With DFT (PBEsol), we obtain for ZnAsP (I212121) a formation energy from the elements of -0.10 eV atom⁻¹. Calculations on Mg2PbS3 (P-3m1) (+1% biaxial strain in the (0001) plane) with DFT (r2SCAN) yield an E(ε) − E(0) of 1.587 meV atom⁻¹ and an average in-plane stress (tensile positive) of 1.274 GPa.